First-principles data

aqueous F⁻ attack breaking the Si-O bond of Si(CH2OH)(OH)2-OSiH3 (cluster model of a low-k dielectric film or a silane monolayer), 3 further explicit waters, etchant at 1 mol/L, associative path by ωB97M-V/C-PCM//B3LYP-D4 (remark: this method missed its lab check) → activation free energy at 25 °C (largest rise from the reactants or any earlier minimum) 50.4 kJ mol⁻¹, log10(k_Eyring/s⁻¹) per bond at 25 °C with 1 mol/L etchant 4.0
unsupported (001) nanosheet comprising 6 cationic layers of orthorhombic Pca21-Hf0.5Zr0.5O2, polar axis c, Hf and Zr in alternate planes, with 1 × (OH⁻ added on the positive face and H⁺ added on the negative face) per 26 Å² cell by r2SCAN on r2SCAN+rVV10 geometries (remark: not checked against measurements; rough, as the bare film leaves this phase) → H2O adsorption energy per pair of charges placed on the faces, relative to the clean slab (negative if exothermic) -0.638 eV
SiO2 on the polar faces of GaN, added Ge atom (bonded to 3 N at 1.99 to 2.08 Å; 0.4 Å into the GaN from the interface at the Ga face (0001) of GaN) at a Ga dangling bond (backed by three N) with Ge in place of the Ga (charge 0; 0.4 Å into the GaN from the interface at the Ga face (0001) of GaN) in a stack by HSE06 (remark: one small model of the interface) → ground-state Ge partial charge from intrinsic atomic orbitals 0.68 e
cassiterite (SnO2), point defect C_{O}, charge +3, spin 1/2, about C1 symmetry, nucleus: Sn with 4 O at 1.96 to 2.12 Å and 1 C at 2.18 Å, 2.18 Å from the atom with the most spin by DD-PBE0 on HSE06 geometries (remark: this charge is never the stable one; a lower, rearranged state exists; the isotropic part lacks core polarization) → isotropic ¹¹⁹Sn hyperfine coupling constant A_iso -2633 MHz, anisotropic ¹¹⁹Sn hyperfine coupling constant b (A∥ = a + 2b) -82.5 MHz
reaction HI* → H* + I* on Ru(0001) precovered with 1.9 (MeCp) per nm², 1.59 nm² cell by rev-vdW-DF2 (remark: this method missed its lab check on clean surfaces' barriers; the clean surface's value is doubtful; the clean surface's cell may differ in width) → change in apparent activation energy relative to the clean surface, both measured from the gas phase 0.19 eV
amorphous indium gallium zinc oxide with an atomic ratio of In:Ga:Zn = 3:1:1, O atom (neighbours Ga at 1.86 Å (which has 4 O), Ga at 1.91 Å (3 O), In at 2.07 Å (5 O); 2.64 Å from the defect) at an O vacancy with one H 2.4 Å away (charge 0; as H on metal; the missing O was bonded to 3 In and 1 Ga; the metals nearest to the vacant site are Ga at 1.6 Å, In at 2.3 Å, In at 2.5 Å, In at 3.6 Å and Ga at 3.8 Å) by r2SCAN (remark: not checked against measurements; a learned potential made the glass; it may ionize in a larger cell; this form is never the stable one in HSE06) → isotropic component of the ¹⁷O hyperfine tensor -130 MHz, ¹⁷O hyperfine tensor eigenvalue closest to zero -121 MHz, intermediate-magnitude principal value of the ¹⁷O hyperfine tensor -121 MHz, ¹⁷O HFC tensor principal value of greatest magnitude -150 MHz
Sc(Me-amd)Cp2 adsorbed on Sc/Si-terminated ScSi(010) (axes c < a < b), Me-amd: N,N'-dimethylacetamidinate by rev-vdW-DF2 (remark: an adsorbate's ring lies on the surface, and has nearly left its metal; some starts fell apart, so it may be short-lived) → d(Sc_ads–Si_surf), shortest 2.74 Å, shortest bond between an Sc atom of the adsorbate and an Sc atom of the surface 3.27 Å, d(N_ads–Sc_surf), shortest 2.17 Å, d(C_ads–Sc_surf), shortest 2.55 Å, d(H_ads–Sc_surf), shortest 2.23 Å, max. Sc-N bond length (adsorbate) 2.50 Å
monoclinic HfO2 (P21/c, No. 14), Y_{Hf}-Zr_{Hf} pair, charge -1, atom: Y with 7 O at 2.17 to 2.35 Å, part of the defect by r2SCAN → QTAIM atomic charge of Y in the ground state 2.23 e
extra Sr atom in porous organosilicate dielectric (SiCOH) with 2 CH3 : 3 Si, mean over cells' lowest sites by r2SCAN+rVV10 on r2SCAN geometries (remark: not checked against measurements; the glass is a bond-switching model) → (0/2+) CTL above the VBM 3.74 eV
amorphous indium gallium zinc oxide with an atomic ratio of In:Ga:Zn = 1:2:1, O atom (bonded to 1 In, 1 Ga and 1 Zn at 1.84 to 2.06 Å), defect-free, quenched sample 8 by r2SCAN (remark: such values missed their lab check; a learned potential made the glass) → electric quadrupole coupling constant C_Q of the O-17 nucleus 5.23 MHz, electric-field-gradient (EFG) asymmetry η 0.57
gas-phase ligand exchange TaH3Cp2 + Al(CH3)3 → TaH2(CH3)Cp2 + AlH(CH3)2 by ωB97X-D3(BJ) → d(Ta–C) of the new bond in the first product 2.28 Å, Mayer's bond order for the new tantalum-carbon bond in the first-listed product 1.01, Hirshfeld charge q(Ta) in the first product 0.33 e, new Al–H bond length in the second product 1.59 Å, second-product Mayer bond order for the newly created Al–H bond 0.94, net charge on Al in the second product from Hirshfeld population analysis 0.55 e
amorphous GeSe2, one CO molecule, at one cell's bottleneck, centred 1.98 Å from the nearest atom of the undisturbed glass, closest contact O to Se 2.93 Å, at the transition state by r2SCAN+rVV10 (remark: a learned potential made the glass) → maximum guest harmonic frequency in the frozen-host approximation 2100 cm-1, ω_harm of the guest (2nd highest mode, fixed host) 220 cm-1, harmonic vibrational frequency of the guest's 3rd highest mode with the glass atoms frozen 160 cm-1, 4th highest guest harmonic frequency in the frozen-host approximation 140 cm-1, 5th highest guest harmonic frequency in the frozen-host approximation 120 cm-1